DFT results

Rb₂PdAsP (P2₁/m, no. 11), +2.4% biaxial strain parallel to (001), zero out-of-plane strain / r2SCAN meta-GGA / average nearest-neighbor distance 2.780 angstrom / shortest P–X distance (X in the first shell) 2.292 angstrom / first-shell P bond distance (max.) 2.411 angstrom
K₃YLu₂Te₆ (potassium yttrium lutetium telluride) (C2/m, no. 12) / SevenNet-0 (machine-learned potential) / bulk modulus B 24 GPa
Ba₂ScBiO₆ (barium scandium bismuth oxide) (R-3, no. 148) / r2SCAN meta-GGA (remark: doubtful: the cell is unstable against strain in DFT) / shear modulus (VRH average) 88.52 GPa / Hill-averaged Young's modulus 218.7 GPa / elastic constant C11 254.9 GPa / elastic constant C12 78.39 GPa / elastic constant C13 79.76 GPa / elastic constant C33 253.5 GPa
SbInSe₃ (R3c, no. 161) / MACE-MPA-0 (machine-learned potential) (remark: without LO-TO splitting) / highest optical phonon frequency at Γ 168 cm⁻¹